Computed values

When Y2Sn2O5Se2 (I4/mmm) (at 4 GPa) is calculated with PBEsol, the cell parameter a is 3.866 angstrom, the c lattice constant is 24.09 angstrom, the density is 6.025 g/cc, the average nearest-neighbor distance is 2.232 angstrom and the ⟨dNN⟩ (Sn site, 5-fold coordination) is 2.014 angstrom.

When CaGa2 (P6/mmm) is calculated with PBEsol (remark: doubtful), the cell parameter a is 4.330 angstrom and the c lattice constant is 3.944 angstrom. When CaGa2 (P6/mmm) is measured, a = 4.314, c = 4.314 Å (AlB2 type).

We ran PBE+U on Gd2Rh12As7 (P-3) and found that its cell parameter a is 9.971 angstrom and its c lattice constant is 3.940 angstrom.

We ran PBE+D3(BJ) on gamma-indium(II) selenide (-0.8% uniaxial strain along [11-20]) and found that its cell parameter a is 4.036 angstrom, its c lattice constant is 24.95 angstrom, its density is 5.513 g/cc, its average nearest-neighbor distance is 2.657 angstrom, its minimum first-shell distance around In is 2.656 angstrom and its maximum first-shell bond length around indium is 2.793 angstrom. In experiments on unstrained InSe (rhombohedral, R3m), a = 4 Å (X-ray diffraction) and the density is 5.59 g/cm³.

We ran r2SCAN on caesium silver bismuth iodide (Cs2AgBiI6) (P4/mmm) and found that its cell parameter a is 6.076 angstrom, its c lattice constant is 12.40 angstrom, its density is 4.875 g/cc and its average nearest-neighbor distance is 3.235 angstrom.

When TaWSe2Te2 (P3m1) (+3% biaxial strain in the (0001) plane) is calculated with rev-vdW-DF2, the cell parameter a is 3.592 angstrom, the c lattice constant is 13.37 angstrom, the density is 8.650 g/cc, the average nearest-neighbor distance is 2.665 angstrom, the minimum first-shell distance around W is 2.599 angstrom and the maximum first-shell bond length around tungsten is 2.757 angstrom.

When Na9Ga4 (Cmcm) (-3% biaxial strain in the (001) plane) is calculated with r2SCAN, the cell parameter a is 5.180 angstrom, the cell parameter along the b axis is 8.976 angstrom, the c lattice constant is 27.46 angstrom, the density is 2.527 g/cc, the average nearest-neighbor distance is 2.897 angstrom and the minimum first-shell distance around Ga is 2.399 angstrom.

We ran PBE on 4H-SiC (P63mc) and found that its cell parameter a is 3.094 angstrom, its c lattice constant is 10.13 angstrom, its density is 3.171 g/cc and its average nearest-neighbor distance is 1.894 angstrom. Measurements on it find a = 3.081, c = 10.085 Å (4H) and a density of 3.239 g/cm³ (4H, 298 K, from lattice parameters).